We ran RPBE//PBE0-D3(BJ) on the gas-phase reaction Mo(PF3)6 → Mo(PF3)5 + PF3 (remark: the same calculation in ωB97M-V missed its lab check) and found that its enthalpy of reaction at 298 K is 108.9 kJ/mol. We ran r²SCAN on an O atom (neighbours Zn at 2.03 Å (which has 4 O), Zn at 2.03 Å (4 O), In at 2.13 Å (6 O), In at 2.25 Å (6 O)) in amorphous In-Ga-Zn-O (In:Ga:Zn = 2:1:1) (undefected host, quenched structure no. 4) (remark: not checked against measurements; a learned potential made the glass) and found that its ΔE$_B$(O 1s, initial state) with respect to the pristine-film O average is -0.22 eV.